Computed values

BH₃* dissociation to BH₂* + H* on B/Ru(101̄5) with 11.8 B atoms/nm², A = 1.35 nm² by rev-vdW-DF2 => length of the breaking B-H bond in the transition state 2.17 Å, TS imaginary mode frequency with a frozen slab (absolute value) 267 cm-1, Q_ads^TS (Bader, net) -0.18 e, ZPE correction to the forward barrier -0.07 eV